NiCu intermetallic (No. 62), (100) surface plane, 10.5 Å film by HSE (remark: doubtful: it includes the strain energy of another functional's geometry) → γ_surf 1.16 J/m2